DFT results

With r²SCAN+U, we obtain for nickel dichromate [I41/a] (remark: the magnetic order is undecided) a maximum local magnetic moment of 1.66 μB, a magnetisation μ0M of 0.13 T and a ferromagnetic stabilization energy relative to the lowest competing magnetic order of 0.0 meV per magnetic atom.
With r2SCAN, we obtain for Ca2N2Ni [I4/mmm] a maximum local magnetic moment of 1.09 μB, a magnetisation μ0M of 0.00 T and a ferromagnetic stabilization energy relative to the lowest competing magnetic order of -61 meV per magnetic atom.
With LDA, we obtain for CoLaSb2 [P4/nmm] (remark: the magnetic order is undecided) a maximum local magnetic moment of 0.70 μB, a magnetisation μ0M of 0.00 T, an absolute DOS spin polarization at EF of 0.00 % and a ferromagnetic stabilization energy relative to the lowest competing magnetic order of 0.0 meV per magnetic atom.
Calculations on Co2FeMn2 [I4/mmm] with r2SCAN yield a maximum local magnetic moment of 3.37 μB, a magnetisation μ0M of 0.00 T, an absolute DOS spin polarization at EF of 0.00 % and a ferromagnetic stabilization energy relative to the lowest competing magnetic order of -92 meV per magnetic atom.
Calculations on AlF5Mn [Cmcm] with r²SCAN+U yield a maximum local magnetic moment of 4.19 μB, a magnetisation μ0M of 0.00 T and a ferromagnetic stabilization energy relative to the lowest competing magnetic order of -1 meV per magnetic atom. When AlF5Mn (phase not stated) is measured, the ordered moment is 4.05 μB (for Mn, 1.2 K).
Calculations on CsFeS3Y [Cmcm] with r²SCAN+rVV10 yield a maximum local magnetic moment of 3.21 μB, a magnetisation μ0M of 0.00 T and a ferromagnetic stabilization energy relative to the lowest competing magnetic order of -25 meV per magnetic atom.
Calculations on VWTc2 [Fm-3m] with r2SCAN yield a maximum local magnetic moment of 0.34 μB, a magnetisation μ0M of 0.06 T and an absolute DOS spin polarization at EF of 27 %.
With r²SCAN+U, we obtain for Ba2Cu2O10PtSrY2 [C2/m] a maximum local magnetic moment of 0.64 μB, a magnetisation μ0M of 0.00 T and a ferromagnetic stabilization energy relative to the lowest competing magnetic order of -3 meV per magnetic atom.
Calculations on Bi2LuZr [R-3m] with r2SCAN (remark: the magnetic order is undecided) yield a maximum local magnetic moment of 0.21 μB, a magnetisation μ0M of 0.03 T, an absolute DOS spin polarization at EF of 23 % and a ferromagnetic stabilization energy relative to the lowest competing magnetic order of 2 meV per magnetic atom.
Calculations on Fe2Pd [I4/mmm] with r2SCAN yield a maximum local magnetic moment of 3.08 μB, a magnetisation μ0M of 1.87 T, an absolute DOS spin polarization at EF of 72 % and a ferromagnetic stabilization energy relative to the lowest competing magnetic order of 10 meV per magnetic atom.
Calculations on MgO3V [P-1] with r²SCAN+U yield a maximum local magnetic moment of 0.75 μB, a magnetisation μ0M of 0.00 T and a ferromagnetic stabilization energy relative to the lowest competing magnetic order of -9 meV per magnetic atom.
Calculations on NiPd3 [I4/mmm] with r2SCAN yield a maximum local magnetic moment of 1.11 μB, a magnetisation μ0M of 0.40 T, an absolute DOS spin polarization at EF of 75 % and a ferromagnetic stabilization energy relative to the lowest competing magnetic order of 35 meV per magnetic atom.
With HSE06, we obtain for BO3W [R-3c] a maximum local magnetic moment of 1.51 μB, a magnetisation μ0M of 0.00 T and a ferromagnetic stabilization energy relative to the lowest competing magnetic order of -39 meV per magnetic atom.
Calculations on B15BeDy4Mn3V [Pm] with r2SCAN (remark: 4f moments left out) yield a maximum local magnetic moment of 2.21 μB, a magnetisation μ0M of 0.00 T, an absolute DOS spin polarization at EF of 0.00 % and a ferromagnetic stabilization energy relative to the lowest competing magnetic order of -15 meV per magnetic atom.
Calculations on CaCo4NaSb6TiV3 [Pm] with r2SCAN yield a maximum local magnetic moment of 0.69 μB, a magnetisation μ0M of 0.00 T and a ferromagnetic stabilization energy relative to the lowest competing magnetic order of -4 meV per magnetic atom.
Calculations on Al4Fe3N16Ti9 [P3m1] with r2SCAN yield a maximum local magnetic moment of 3.16 μB, a magnetisation μ0M of 0.00 T, an absolute DOS spin polarization at EF of 0.00 % and a ferromagnetic stabilization energy relative to the lowest competing magnetic order of -188 meV per magnetic atom.
Calculations on B20 cobalt monogermanide with r2SCAN (remark: the magnetic order is undecided) yield a maximum local magnetic moment of 0.50 μB, a magnetisation μ0M of 0.00 T, an absolute DOS spin polarization at EF of 0.00 % and a ferromagnetic stabilization energy relative to the lowest competing magnetic order of -3 meV per magnetic atom.
Calculations on Ag2Ga2NiTe5 [C2] with r²SCANh yield a maximum local magnetic moment of 1.37 μB, a magnetisation μ0M of 0.00 T and a ferromagnetic stabilization energy relative to the lowest competing magnetic order of -21 meV per magnetic atom.
With r2SCAN, we obtain for CoSiTa4 [I422] a maximum local magnetic moment of 0.52 μB, a magnetisation μ0M of 0.00 T, an absolute DOS spin polarization at EF of 0.00 % and a ferromagnetic stabilization energy relative to the lowest competing magnetic order of -6 meV per magnetic atom.
Calculations on Ni5Te4 [I4/m] with r2SCAN (remark: the magnetic order is undecided) yield a maximum local magnetic moment of 0.33 μB, a magnetisation μ0M of 0.00 T, an absolute DOS spin polarization at EF of 0.00 % and a ferromagnetic stabilization energy relative to the lowest competing magnetic order of -2 meV per magnetic atom.
With r2SCAN, we obtain for EuFe4P12 [Im-3] a maximum local magnetic moment of 6.61 μB, a magnetisation μ0M of 0.26 T and an absolute DOS spin polarization at EF of 84 %.
With r2SCAN, we obtain for Tb18CuAl5 [P-62m] (remark: 4f moments left out; the magnetic order is undecided) a maximum local magnetic moment of 0.05 μB, a magnetisation μ0M of 0.01 T, an absolute DOS spin polarization at EF of 3 % and a ferromagnetic stabilization energy relative to the lowest competing magnetic order of 1.6 meV per magnetic atom.
Calculations on Ni6O8Si [Fm-3m] with r2SCAN yield a maximum local magnetic moment of 1.58 μB, a magnetisation μ0M of 0.00 T and a ferromagnetic stabilization energy relative to the lowest competing magnetic order of -147.8 meV per magnetic atom.
With r2SCAN, we obtain for Na2NiF4 [Pbam] (remark: the magnetic order is undecided) a maximum local magnetic moment of 1.71 μB, a magnetisation μ0M of 0.00 T and a ferromagnetic stabilization energy relative to the lowest competing magnetic order of 0.0 meV per magnetic atom.
With r2SCAN, we obtain for AsLi2Rh3 [R-3m] (remark: the magnetic order is undecided) a maximum local magnetic moment of 0.21 μB, a magnetisation μ0M of 0.08 T, an absolute DOS spin polarization at EF of 18 % and a ferromagnetic stabilization energy relative to the lowest competing magnetic order of 0.0 meV per magnetic atom.
Calculations on ZrV [Pm-3m] with r2SCAN yield a maximum local magnetic moment of 2.52 μB, a magnetisation μ0M of 0.00 T, an absolute DOS spin polarization at EF of 0.00 % and a ferromagnetic stabilization energy relative to the lowest competing magnetic order of -228 meV per magnetic atom.
With r2SCAN, we obtain for GeNb2Ti [P42/mmc] a maximum local magnetic moment of 0.35 μB, a magnetisation μ0M of 0.13 T, an absolute DOS spin polarization at EF of 6 % and a ferromagnetic stabilization energy relative to the lowest competing magnetic order of 5 meV per magnetic atom.
Calculations on Al3MnN4 [P-43m] with r2SCAN yield a maximum local magnetic moment of 3.24 μB, a magnetisation μ0M of 0.54 T, an absolute DOS spin polarization at EF of 100 % and a ferromagnetic stabilization energy relative to the lowest competing magnetic order of 33 meV per magnetic atom.
With r²SCAN+rVV10, we obtain for In7Ni9Se4 [R-3m] (remark: the magnetic order is undecided) a maximum local magnetic moment of 0.13 μB, a magnetisation μ0M of 0.03 T, an absolute DOS spin polarization at EF of 13 % and a ferromagnetic stabilization energy relative to the lowest competing magnetic order of 1 meV per magnetic atom.
With r2SCAN, we obtain for CuTa3 [Pm-3n] a maximum local magnetic moment of 0.09 μB, a magnetisation μ0M of 0.10 T and an absolute DOS spin polarization at EF of 15 %.
Calculations on Al3Zr5 [I4/mcm] with PBEsol (remark: the magnetic order is undecided) yield a maximum local magnetic moment of 0.04 μB, a magnetisation μ0M of 0.02 T and an absolute DOS spin polarization at EF of 1 %.
Calculations on NbO4Ti [Pc] with r²SCAN+U (remark: the magnetic order is undecided) yield a maximum local magnetic moment of 0.67 μB and a ferromagnetic stabilization energy relative to the lowest competing magnetic order of 0.0 meV per magnetic atom.